- CrVO4-type indium vanadate, point defect Sc_{V}, sublattice concentration 1/6: HSE06 calculated widest gap near the Fermi level 2.753 eV, calculated gap between filled and empty levels 2.753 eV, net spin moment of the cell 2 μB, largest spin moment on one atom 0.849 μB
- B-niobium pentoxide, point defect Y_{Nb}, 8.33% Y-doped: mBEEF calculated widest gap near the Fermi level 1.859 eV, calculated gap between filled and empty levels 0.951 eV [measured: undoped Nb2O5 (orthorhombic, Pbam): band gap 3.5 eV]